Calculated properties

formula, symmetry, system, functional, remark, result
bare MgO(100), -, "N atom (bonded to C and W, and to Mg of the surface) of intact adsorbed W(NtBu)2(NMe2)2, coverage 0.57 per nm²", r2SCAN ΔSCF on r2SCAN+rVV10 geometries, "its lab check passed, but had no case like this", "N 1s core ionization energy (relative to the vacuum level of the surface with no adsorbate, calibrated using one experimental peak) 401.95 eV"
Al3Ta, "I4/mmm, #139", "(101) face, D022 structure, 17.5 Å slab, with a stepped cut in a cell of 5.04 × 7.40 Å at 73°, for the outermost Al atom", r2SCAN, r2SCAN probably overstates the clean faces' magnetism, Bader effective charge Q 0.04 e; nearest-neighbor Al-Al distance 2.694 Å; atomic moment μat 0.00 Bohr magnetons
"indium zinc oxide (amorphous, 5 In per 1 Zn)", -, "In atom (bonded to 5 O; 3.49 Å from the defect) at an O vacancy holding two H (charge +2; as one H on metal and a hydroxyl; the missing O was bonded to 3 In; nearest metals In at 2.0 Å, In at 2.3 Å, In at 2.7 Å, Zn at 2.8 Å and In at 3.5 Å)", HSE06 on r2SCAN geometries, "such values missed their lab check, which had only other elements; a learned potential made the glass", ¹¹⁵In quadrupolar coupling constant C_Q -124 MHz
an O vacancy near the interface of SiO2 on relaxed Si0.25Ge0.75(001), -, "0.0 Å into the amorphous SiO2 from interface 1, at a site bonded to 2 Si", HSE06, one site in one model; this method missed its lab check, isotropic 29Si hyperfine parameter at the most spin-polarized atom in charge state -1 -731.5 MHz
reaction Al(acac)I2* → AlI2* + acac* on Al/Cu-terminated θ-CuAl2(101), -, acac: acetylacetonate, r2SCAN+rVV10//rev-vdW-DF2, this method puts whole depositions too far uphill, "energy change of the surface reaction, each species adsorbed on its own 0.06 eV"
"reconstructed β-Si3N4(0001) surface, free of adsorbates", -, "one impact of a neutral 5 eV O atom, incident along the normal, on a line that passes 1.78 Å from N 0.8 Å below the top and 0.46 Å from Si 1.9 Å below the top, slab at 0 K, depths below the host's highest atom, negative above it", r2SCAN molecular dynamics, "the total energy wasn't well conserved; one trajectory, not a mean", instantaneous slab kinetic energy (t = 54.7 fs) 1.90 eV; instantaneous slab kinetic energy (t = 68.2 fs) 2.67 eV; instantaneous slab kinetic energy (t = 82.1 fs) 2.78 eV; instantaneous slab kinetic energy (t = 103.3 fs) 3.23 eV; instantaneous slab kinetic energy (t = 165 fs) 2.62 eV; instantaneous slab kinetic energy (t = 207.1 fs) 1.92 eV
HF-induced splitting of YCl2(H2O)-OY(OH)2(H2O) (Y2O3 model cluster) at its Y–O bond under aqueous conditions, -, "3 further explicit waters, etchant at 1 mol/L, a path on which the metal first binds the new group", ωB97M-V/C-PCM//B3LYP-D4, "this method missed its lab check; another path, with a much lower barrier, may be taken instead; the metal has fewer neighbors than in many solids, so may react far more easily than its film; the metal may hold too few waters; ωB97M-V's barriers on metals are below measured ones; forms with a further bridge, which can be much lower, were left out", "Gibbs free energy barrier at 25 °C (largest rise from the reactants or any preceding minimum) 60.9 kJ mol⁻¹; log₁₀(k_TST/s⁻¹) per bond (25 °C, [etchant] = 1 M) 2.1"
crystalline BAs (F-43m) containing 6.25 C_B impurities per hundred B sites (2.3×10²¹ cm⁻³), -, "periodic array of neutral dopants, at the undoped r2SCAN lattice, no spin-orbit coupling", LAK on r2SCAN geometries, not checked against measurements, Fermi energy above the conduction band edge for jellium doping of the pure host to the same electron density 0.437 eV